Task: estimate the DFT-r2SCAN result for orthorhombic AuLa(0 0 1) surface (Pnma, No. 62).
Answer: surface energy 0.92 J/m2

Q: What does DFT-r2SCAN give for monoclinic Bi3Ba (C2/m, No. 12)?
A: The energy of the cheapest swap of two unlike atoms is 1.48 eV.

Task: estimate the r2SCAN+rVV10 result for triclinic ZnCu2SiTeS3(1 0 1) surface (P1, No. 1).
Answer: surface energy 0.63 J/m2

Q: What does DFT-r2SCAN give for monoclinic NiHf3Ge3(2 0 -1) surface (C2/m, No. 12) (remark: on (20−1), next to Ni)?
A: The barrier to splitting adsorbed H2 in r2SCAN is 0.12 eV and the transition-state energy for splitting H2 in r2SCAN is -0.42 eV.

Q: What does DFT-r2SCAN give for tetragonal Pd4Se (P-421c, No. 114)?
A: The formation energy is -0.17 eV/atom.

Task: estimate the DFT-r2SCAN result for tetragonal Al4Mg8La (I4/mmm, No. 139).
Answer: mean energy of a set of vacancies 0.87 eV

Q: What does DFT-r2SCAN give for the (10-11) surface of Mn3Ru2Si3 (P63/mcm)?
A: The work function is 4.61 eV.

Task: estimate the r2SCAN, against HSE06's band edges result for a tin atom occupying a niobium lattice site in tetragonal VNb9O25 (I-4, No. 82).
Answer: defect's donor level, below the conduction-band bottom 2.42 eV, defect's acceptor level, above the valence-band top 1.09 eV and defect's deepest level, from the nearer band edge 1.09 eV

Q: What does r2SCAN+rVV10 give for tetragonal AuBe7Cd32Te40 (I-4, No. 82) (remark: the magnetic order is undecided)?
A: The net magnetic moment is 0.01 μB/atom.

Q: What does DFT-r2SCAN give for a dilute Rh impurity in rhombohedral Hf5Sc3N8 (R-3m, No. 166)?
A: The heat of solution of Rh is 2.38 eV, the heat of solution of Rh at saturation is 2.89 eV and the change of volume by one atom of Rh is 0.1 Å³.

Task: estimate the DFT-r2SCAN result for the (310) surface of Mg2CdSe3 (Cmc21).
Answer: surface energy 0.44 J/m2

Task: estimate the r2SCAN, against HSE06's band edges result for Bi on La's site in LaBiO3 (R3c).
Answer: defect's donor level, below the conduction-band bottom 3.39 eV, defect's acceptor level, above the valence-band top 3.05 eV and defect's deepest level, from the nearer band edge 1.34 eV

Q: What does the study of a defect in HSE06 (with r2SCAN's lattice and size correction) give for fluorine in an interstitial position in orthorhombic SnMg2GeN4 (Pmn21, No. 31)?
A: The defect's donor level by HSE06, below the conduction-band bottom is 1.92 eV, the defect's acceptor level by HSE06, above the valence-band top is 0.83 eV and the defect's deepest level by HSE06, from the nearer band edge is 0.83 eV.

Q: What does r2SCAN+rVV10 give for the (0001) surface of La3MgBi5 (P63/mcm)?
A: The surface energy is 0.71 J/m2.

Task: estimate the G0W0 from r2SCAN result for rhombohedral InGeSe (R-3m, No. 166) (against: water).
Answer: calculated band gap by G0W0 0.79 eV

Task: estimate the r2SCAN+rVV10 result for NbV2Te6 (C2/m).
Answer: exfoliation energy 25.1 meV/Å² and exfoliation energy without the dispersion term 7.63 meV/Å²

Task: estimate the DFT-r2SCAN result for monoclinic In2CuS3I(0 1 0) surface (Cm, No. 8).
Answer: surface energy 0.48 J/m2

Q: What does optB86b-vdW give for tetragonal IrRbAs (P4/nmm, No. 129)?
A: The net magnetic moment is 0.00 μB/atom.

Task: estimate the DFT-r2SCAN result for monoclinic NbZr4C5 (C2/m, No. 12) (slab: large).
Answer: adsorption energy of H by r2SCAN -0.45 eV

Q: What does RPBE give for the (021) surface of ZrTi2O (Cmmm)?
A: The adsorption energy of H by RPBE is -1.04 eV, the adsorption energy of OH by RPBE is -2.119 eV and the adsorption energy of H less that of OH by RPBE is 1.07 eV.

Task: estimate the DFT-r2SCAN result for TlSe-type thallium indium ditelluride.
Answer: formation energy -0.49 eV/atom

Task: estimate the r2SCAN+rVV10 result for Hf2Zr2O (P4/mmm).
Answer: elongation of the equilibrium shape 1.02, flatness of the equilibrium shape 1, mean surface energy of the equilibrium shape 2.04 J/m², formation energy of a 5 nm particle -0.892 eV per atom, sphericity of the equilibrium shape 0.94 and share of the equilibrium shape on {001} 16.8 %

Q: What does r2SCAN with the RPA's correction give for a neutral nitrogen monovacancy in rhombohedral HfScN2 (R-3m, No. 166)?
A: The energy of a vacancy of N with the RPA's correction is 4.33 eV.

Q: What does the study of a defect (r2SCAN, against HSE06's band edges) give for sulfur in an interstitial position in rhombohedral BiLa3O6 (R-3, No. 148)?
A: The defect's formation energy in mid-gap, under the growth that favours it is 1.75 eV and the interstitial's formation energy in mid-gap, from its element is 0.49 eV.